Relaxed structures from a DFT study of Ga on Si's site near the interface of Si3N4 on the polar faces of GaN

They can include metastable forms and reference structures, such as a clean host or a free molecule. Learned potentials proposed many of the starting structures, and made any amorphous part.

A periodic cell (Ga151H42N292Si99, charge -1), relaxed in HSE06:
584
Lattice="11.0371 11.4701 0 -11.9201 11.4701 0 -0.2932 -0.2245 23.9293" pbc="T T T"
H -4.24 10.302 0.027
H 7.247 10.316 0.026
N -1.757 12.699 0.445
N 9.711 12.707 0.443
N 0.025 6.625 0.535
N -0.413 18.1 0.539
N -2.306 4.418 0.69
N -2.733 15.876 0.685
N 2.165 8.849 0.839
N -0.942 9.632 0.794
N -7.171 11.083 0.778
N 4.302 11.083 0.775
N -4.92 13.435 0.829
N 6.547 13.442 0.827
N -8.06 14.175 0.84
N 3.392 14.181 0.839
N 0.32 15.035 0.834
N -5.784 16.448 0.761
N 5.672 16.463 0.765
N 1.722 20.326 0.847
N -1.385 21.107 0.798
N 3.057 5.762 0.912
N -3.179 7.361 0.933
N -6.218 8.081 0.912
N 5.265 8.073 0.903
N -10.241 11.897 0.893
N 1.244 11.897 0.866
N 2.61 17.247 0.893
N -3.615 18.827 0.93
N 0.753 3.536 0.984
N -4.062 10.403 1.014
N 7.416 10.405 1.015
Ga 8.305 13.976 1.232
Ga -1.341 7.827 1.346
Ga -2.248 10.968 1.319
Ga 9.231 10.986 1.317
Ga -3.177 13.969 1.254
Ga 0.395 1.681 1.39
Ga -0.525 4.864 1.426
Ga 4.753 6.253 1.42
Ga 1.772 7.013 1.36
Ga 0.839 10.174 1.394
Ga 6.087 11.745 1.449
Ga -0.038 13.148 1.36
Ga -6.23 14.642 1.413
Ga 5.247 14.65 1.407
Ga -0.968 16.346 1.415
Ga 4.305 17.737 1.429
Ga 1.335 18.501 1.371
Ga -1.789 19.312 1.352
Ga 0.396 21.65 1.409
Ga 2.565 4.059 1.468
Ga -3.64 5.564 1.459
Ga -7.565 9.342 1.502
Ga 3.914 9.331 1.493
Ga -5.392 11.741 1.453
Ga -8.545 12.375 1.454
Ga 2.935 12.367 1.454
Ga 2.139 15.551 1.468
Ga -4.075 17.031 1.456
Ga -4.48 8.616 1.566
Ga 6.998 8.616 1.561
N -1.376 7.847 3.316
N -2.26 10.938 3.302
N 9.215 10.936 3.304
N -0.087 13.211 3.34
N -3.119 13.975 3.275
N 8.353 13.975 3.273
N -0.953 16.303 3.338
N -1.816 19.315 3.317
N 0.348 1.723 3.378
N 2.577 3.995 3.429
N -0.526 4.841 3.363
N -3.613 5.551 3.384
N 4.82 6.316 3.393
N 1.687 7.087 3.357
N -7.572 9.364 3.422
N 3.908 9.362 3.414
N 0.813 10.12 3.369
N -5.387 11.664 3.409
N 6.088 11.664 3.405
N -8.443 12.415 3.413
N 3.033 12.416 3.407
N -6.263 14.731 3.378
N 5.207 14.734 3.372
N 2.125 15.469 3.412
N -4.044 17.019 3.38
N 4.368 17.789 3.398
N 1.246 18.558 3.36
N 0.37 21.585 3.382
N -4.478 8.613 3.472
N 7.001 8.612 3.467
Ga 6.572 13.468 3.949
Ga 0.798 3.508 3.988
Ga -2.273 4.267 3.985
Ga 3.023 5.8 3.974
Ga -0.057 6.6 4.023
Ga -3.128 7.333 4.018
Ga 2.12 8.855 4.021
Ga -0.951 9.643 3.976
Ga -4.023 10.427 4.01
Ga 7.454 10.427 4.007
Ga -10.238 11.917 3.993
Ga 1.24 11.919 3.983
Ga -1.829 12.705 3.993
Ga 9.642 12.706 4.002
Ga -4.907 13.466 3.956
Ga -8.018 14.202 4.034
Ga 3.459 14.202 4.029
Ga 0.359 14.978 3.998
Ga -2.709 15.738 3.982
Ga -5.817 16.498 4.023
Ga 5.657 16.5 4.024
Ga 2.578 17.274 3.983
Ga -0.497 18.071 4.019
Ga -3.571 18.804 4.017
Ga 1.679 20.328 4.03
Ga -1.395 21.117 3.981
Ga -6.251 8.085 4.064
Ga 5.228 8.081 4.059
Ga -7.136 11.158 4.062
Ga 4.343 11.154 4.056
N -2.27 4.273 5.942
N 3.022 5.805 5.949
N -0.952 9.646 5.939
N -4.911 13.455 5.933
N 6.562 13.456 5.93
N -2.705 15.744 5.935
N -1.395 21.115 5.943
N -1.393 1.22 5.969
N 0.807 3.509 5.957
N -0.068 6.584 5.972
N -3.137 7.343 5.963
N -6.253 8.094 5.999
N 5.226 8.094 5.995
N -9.349 8.871 5.979
N 2.13 8.873 5.972
N -4.024 10.412 5.964
N 7.452 10.412 5.962
N -7.134 11.156 6.007
N 4.342 11.157 6.001
N -10.23 11.922 5.972
N 1.245 11.926 5.96
N -1.827 12.692 5.959
N -8.016 14.208 5.988
N 3.458 14.21 5.981
N 0.365 14.979 5.956
N -5.804 16.501 5.967
N 5.671 16.501 5.968
N 2.578 17.272 5.951
N -0.51 18.051 5.967
N -3.578 18.812 5.96
Ga 0.379 1.731 6.619
Ga -2.72 2.491 6.588
Ga 2.575 4.022 6.594
Ga -0.501 4.786 6.588
Ga -3.596 5.551 6.566
Ga 4.782 6.297 6.598
Ga 1.712 7.082 6.593
Ga -1.377 7.876 6.604
Ga -4.475 8.623 6.579
Ga 7.002 8.623 6.577
Ga -7.585 9.369 6.616
Ga 3.893 9.369 6.612
Ga -10.672 10.149 6.622
Ga 0.808 10.148 6.617
Ga -2.263 10.909 6.611
Ga 9.213 10.909 6.614
Ga -5.36 11.678 6.6
Ga 6.117 11.678 6.597
Ga -8.474 12.433 6.626
Ga 3.004 12.432 6.62
Ga -0.062 13.199 6.622
Ga -3.158 13.961 6.585
Ga -6.246 14.711 6.593
Ga 5.231 14.711 6.591
Ga 2.134 15.491 6.599
Ga -0.942 16.257 6.592
Ga -4.037 17.021 6.565
Ga 4.34 17.767 6.601
Ga 1.269 18.552 6.596
Ga -1.819 19.346 6.603
N -2.723 2.496 8.542
N -0.488 4.79 8.545
N -3.601 5.564 8.505
N -6.692 6.287 8.549
N 4.788 6.287 8.547
N 1.717 7.087 8.537
N -4.483 8.626 8.525
N 6.996 8.626 8.523
N -3.161 13.966 8.539
N -6.252 14.706 8.546
N 5.224 14.705 8.544
N -0.929 16.259 8.545
N -4.04 17.034 8.503
N 1.274 18.555 8.539
N 0.388 1.726 8.597
N 2.577 4.018 8.557
N -1.372 7.903 8.555
N -7.587 9.354 8.556
N 3.892 9.355 8.553
N -10.664 10.145 8.595
N 0.815 10.146 8.59
N -2.265 10.908 8.573
N 9.212 10.906 8.576
N -5.372 11.663 8.564
N 6.106 11.664 8.562
N -8.474 12.434 8.582
N 3.004 12.434 8.577
N -0.053 13.197 8.596
N 2.135 15.487 8.559
N -1.812 19.372 8.554
Ga -2.274 4.299 9.128
Ga -0.054 6.599 9.137
Ga -3.145 7.353 9.123
Ga -6.245 8.08 9.142
Ga 5.234 8.08 9.14
Ga -2.716 15.769 9.129
Ga -0.497 18.069 9.14
Ga -3.587 18.823 9.122
Ga -1.393 1.227 9.193
Ga 0.833 3.513 9.237
Ga -5.352 5.015 9.158
Ga 3.013 5.798 9.197
Ga -9.346 8.857 9.222
Ga 2.133 8.857 9.219
Ga -4.036 10.396 9.19
Ga 7.441 10.396 9.19
Ga -7.159 11.139 9.179
Ga 4.319 11.139 9.176
Ga -1.834 12.697 9.193
Ga -4.927 13.448 9.188
Ga 6.55 13.448 9.188
Ga -8.024 14.22 9.214
Ga 3.455 14.218 9.215
Ga 0.392 14.983 9.239
Ga -5.792 16.486 9.157
Ga 2.571 17.268 9.2
Ga -0.933 9.677 9.284
Ga -10.215 11.911 9.28
Ga 1.264 11.909 9.278
Ga -1.375 21.147 9.286
N -3.135 7.374 11.037
N -3.575 18.844 11.037
N -1.415 1.241 11.134
N -2.279 4.338 11.053
N -5.336 4.98 11.11
N 3.007 5.802 11.144
N -0.059 6.632 11.058
N -6.232 8.042 11.079
N 5.248 8.043 11.077
N -7.197 11.088 11.115
N 4.281 11.088 11.114
N -1.857 12.711 11.134
N -2.72 15.808 11.053
N -5.777 16.451 11.109
N 2.564 17.27 11.146
N -0.501 18.102 11.059
N 0.83 3.527 11.235
N -9.333 8.83 11.18
N 2.146 8.831 11.177
N -4.049 10.391 11.161
N 7.429 10.393 11.161
N -4.926 13.43 11.156
N 6.551 13.43 11.157
N -8.023 14.225 11.17
N 3.455 14.224 11.17
N 0.388 14.997 11.236
N -0.925 9.739 11.318
N -10.203 11.893 11.26
N 1.275 11.894 11.257
N -1.367 21.209 11.319
Ga -2.704 2.562 11.696
Ga -0.516 4.865 11.651
Ga -3.606 5.619 11.716
Ga -6.68 6.246 11.708
Ga 4.799 6.248 11.706
Ga -1.388 7.893 11.733
Ga -4.48 8.582 11.705
Ga 6.999 8.583 11.704
Ga -7.547 9.277 11.749
Ga 3.932 9.277 11.746
Ga -5.443 11.626 11.718
Ga 6.035 11.627 11.719
Ga -3.146 14.033 11.697
Ga -0.958 16.335 11.653
Ga -4.048 17.09 11.717
Ga -1.829 19.363 11.733
Ga 0.354 1.711 11.844
Ga 1.675 7.05 11.815
Ga -0.088 13.18 11.843
Ga -6.254 14.684 11.774
Ga 5.225 14.684 11.774
Ga 1.233 18.52 11.817
Ga 2.606 4.051 11.921
Ga -2.351 10.999 11.864
Ga 9.128 11 11.864
Ga -8.431 12.43 11.859
Ga 3.047 12.428 11.86
Ga 2.165 15.52 11.922
Ga -10.549 10.102 12.008
Ga 0.929 10.102 12.005
H 0.213 1.519 13.387
H -8.183 12.579 13.442
H 3.288 12.576 13.442
H -0.227 12.988 13.386
N -2.528 2.948 13.547
N -2.971 14.419 13.548
N -0.679 5.194 13.585
N -3.392 5.766 13.631
N -6.462 6.088 13.603
N 5.02 6.092 13.6
N -1.486 7.809 13.628
N -4.497 8.267 13.593
N 6.985 8.272 13.592
N -5.81 11.482 13.552
N 5.671 11.487 13.555
N -1.121 16.664 13.586
N -3.832 17.24 13.632
N -1.925 19.28 13.629
N 1.397 7.13 13.738
N -7.421 8.669 13.741
N 4.059 8.672 13.738
N 0.956 18.596 13.738
N 2.951 4.279 13.797
N 2.51 15.742 13.799
N -2.892 11.467 13.936
N 8.589 11.468 13.938
N -6.342 14.596 13.87
N 5.137 14.596 13.874
H -0.014 4.531 14.009
N -9.913 9.808 13.958
N 1.568 9.812 13.955
H -0.455 16.001 14.009
Si -2.319 4.567 14.077
H -7.214 9.601 14.127
H 4.265 9.604 14.124
H -5.373 14.85 14.088
H 6.107 14.852 14.089
Si -2.762 16.039 14.078
Si -3.08 7.407 14.15
Si -5.984 7.598 14.194
Si 5.498 7.602 14.191
Si -3.519 18.881 14.151
Si -0.221 6.831 14.264
Si -0.661 18.301 14.264
Si -7.367 16.112 14.358
Si 4.111 16.108 14.362
H 0.463 2.653 14.463
Si 2.383 8.335 14.479
H -2.153 10.973 14.486
H 9.328 10.974 14.489
H 0.017 14.122 14.462
Si 1.94 19.802 14.481
Si -4.516 11.18 14.622
Si 6.967 11.183 14.624
Si -6.308 12.806 14.588
Si 5.178 12.809 14.593
Si -3.075 13.184 14.711
Si 8.409 13.187 14.714
N 0.561 3.399 15.154
N 0.118 14.866 15.155
Si 2.182 3.913 15.272
Si -10.577 10.593 15.255
Si 0.902 10.595 15.25
N -4.653 12.844 15.284
N 6.83 12.847 15.29
Si 1.738 15.378 15.272
N -10.39 12.269 15.503
N 1.09 12.271 15.505
N -2.268 4.317 15.742
N -0.799 10.648 15.67
N -2.708 15.791 15.743
N -1.24 22.115 15.678
N -8.547 14.212 15.84
N 2.931 14.209 15.846
N -1.364 1.834 15.904
N -5.786 7.643 15.902
N 5.699 7.652 15.899
N -3.013 7.848 15.854
N -4.889 10.171 15.923
N 6.597 10.178 15.929
N -7.257 11.936 15.899
N 4.228 11.941 15.907
N -1.809 13.305 15.9
N -3.449 19.326 15.856
N -0.392 6.778 16.01
N -0.832 18.252 16.011
N -7.215 16.301 16.084
N 4.26 16.297 16.091
Si -0.855 3.458 16.172
N -8.674 8.033 16.167
N 2.811 8.044 16.165
Si -1.3 14.927 16.171
Si -0.087 0.801 16.285
Si -0.532 12.273 16.277
Si 2.587 12.647 16.278
Si -8.893 12.65 16.275
H -2.429 5.101 16.358
N 1.953 5.255 16.403
Si -4.442 8.585 16.435
Si 7.042 8.59 16.437
H -2.868 16.577 16.357
N 1.507 16.722 16.4
Si -1.674 7.573 16.896
Si -7.102 7.924 16.897
Si 4.383 7.93 16.895
N -10.186 10.02 16.891
N 1.29 10.022 16.887
Si -6.204 10.866 16.919
Si 5.282 10.87 16.924
Si -2.111 19.053 16.898
Si -7.382 14.81 16.978
Si 4.092 14.807 16.987
H -5.491 13.527 17.071
H 5.977 13.525 17.078
Si 3.449 5.393 17.204
Si 0.493 5.746 17.157
Si 3 16.86 17.204
Si 0.052 17.219 17.152
Si -0.362 10.194 17.292
Si -0.799 21.666 17.299
N -7.234 9.573 17.512
N 4.25 9.58 17.514
N -0.409 4.21 17.611
Si -8.965 9.158 17.597
Si 2.516 9.164 17.592
N -0.846 15.681 17.61
N -6.227 13.827 17.711
N 5.247 13.826 17.726
H -4.663 6.046 17.841
H -5.101 17.517 17.834
N -1.183 8.913 17.922
N -9.329 12.83 17.914
N 2.149 12.823 17.921
N -1.612 20.381 17.937
N -0.133 0.31 18.001
N -0.58 11.784 17.995
N -2.076 6.423 18.087
N 4.08 6.699 18.089
N -4.398 8.769 18.146
N 7.091 8.773 18.149
N -2.514 17.9 18.087
N 3.618 18.166 18.097
N 3.509 4.002 18.199
N -5.089 11.591 18.172
N 6.408 11.594 18.181
N 3.051 15.468 18.201
H -9.851 12.083 18.343
H 1.602 12.082 18.331
N 0.603 6.754 18.579
H 8.318 13.597 18.644
N 0.163 18.216 18.582
Si -3.545 5.986 18.798
H -3.215 13.624 18.778
Si -3.985 17.459 18.793
Si -4.121 10.365 18.874
Si 7.379 10.366 18.884
Si -9.221 14.192 18.942
Si 2.237 14.191 18.94
Si -1.851 15.36 19.046
N -1.817 2.202 19.102
Si -1.419 3.886 19.058
N -2.26 13.68 19.112
Si -6.05 12.754 19.157
Si 5.46 12.752 19.164
N -3.128 4.424 19.349
N -9.361 8.836 19.329
N 2.117 8.852 19.319
N -3.552 15.899 19.338
Si -1.09 0.692 19.429
Si -0.904 6.505 19.377
Si -1.554 12.151 19.411
Si -1.349 17.984 19.375
N -2.505 10.676 19.481
N 8.992 10.676 19.495
Si -1.38 9.293 19.622
Si -1.803 20.77 19.64
Si -4.97 8.119 19.71
Si 6.508 8.124 19.711
Si 4.281 6.276 19.814
Si 3.834 17.744 19.819
Si 1.605 7.272 19.933
Si 1.163 18.731 19.933
N 1.355 3.03 19.985
N -6.928 11.364 19.953
N 4.543 11.397 19.956
N 0.869 14.497 19.971
N -0.535 4.968 20.062
N -8.013 13.714 20.054
N 3.391 13.747 20.108
N -0.98 16.447 20.072
N 2.582 5.88 20.245
N -3.981 6.854 20.243
N -6.482 16.367 20.171
N 4.967 16.371 20.172
N -4.418 18.327 20.24
N -1.591 7.773 20.304
N -6.579 7.918 20.259
N 4.902 7.924 20.259
N -4.826 9.742 20.315
N 6.646 9.747 20.315
N 2.121 17.326 20.266
N -2.021 19.244 20.317
Si -4.381 4.064 20.45
N -5.486 13.944 20.362
N 5.958 13.956 20.38
Si -4.797 15.516 20.436
N -0.031 9.902 20.549
N -9.748 11.772 20.476
N 1.699 11.789 20.5
Si 1.146 4.66 20.623
Si -9.743 10.055 20.572
Si 1.715 10.061 20.56
Si 0.691 16.126 20.612
N -0.455 21.358 20.587
Si -6.687 9.721 20.802
Si 4.782 9.73 20.796
Si -8.119 12.177 20.803
Si 3.334 12.19 20.801
Si -6.998 14.82 20.755
Si 4.449 14.831 20.763
N -0.462 0.945 21.139
Si 1.181 1.586 21.074
H -0.389 10.709 21.071
N -0.93 12.401 21.134
Si 0.689 13.066 21.052
H -0.807 22.181 21.095
Si -2.78 7.359 21.469
N 0.688 7.398 21.526
H 0.141 8.252 21.468
Si -3.227 18.833 21.466
N 0.256 18.826 21.545
H -0.285 19.689 21.499
N -8.329 9.866 21.676
N 3.136 9.888 21.656
Si -4.207 10.074 21.915
Si 7.255 10.069 21.919
N 7.914 11.712 22.136
N -4.187 4.373 22.181
N -3.545 11.736 22.152
N -4.547 15.774 22.173
N 0.836 4.902 22.284
N -3.266 8.731 22.323
N 8.189 8.718 22.328
N 0.334 16.293 22.322
N -1.608 3.002 22.427
N -1.942 6.018 22.352
N -5.933 10.109 22.406
N 5.522 10.127 22.398
H 7.098 12.285 22.37
N -7.379 15.084 22.407
N 4.045 15.103 22.413
N -2.369 17.489 22.357
Si -1.724 1.276 22.473
N 1.805 2.209 22.517
H -4.353 12.283 22.464
N -7.759 12.393 22.463
N 3.63 12.402 22.476
Si -2.112 12.719 22.504
N 1.227 13.761 22.54
N -1.797 14.495 22.525
H -6.112 6.138 22.584
H 5.492 6.108 22.562
Si -0.156 6.227 22.618
Si -0.607 17.7 22.641
Si -2.572 4.39 22.83
Si -2.946 15.862 22.838
Si -6.129 16.181 22.936
Si 5.289 16.221 22.942
Ga 0.327 3.304 23.036
Si -7.403 10.809 22.956
Si 4.049 10.818 22.952
Si -8.465 13.841 23.041
Si 2.976 13.867 23.047
Si -0.065 14.816 23.042
H 1.922 8.625 23.748
H -1.306 9.388 23.704
H -1.736 20.872 23.709
H -6.472 7.909 23.824
H 5.012 7.901 23.815
H 1.485 20.11 23.757
H -3.517 7.292 23.852
H -3.959 18.766 23.851
